Task: estimate the DFT (r2SCAN) result for a Ni_Cu substitutional defect at the Σ5 (310)[001] symmetric tilt GB in CuAl2 (θ) (Cu substitutional site, 2.0 Å off the boundary plane, 1 solute/0.91 nm²) (remark: not checked against measurements).
Answer: segregation energy from a substitutional site in bulk CuAl2 (negative if bound) -0.05 eV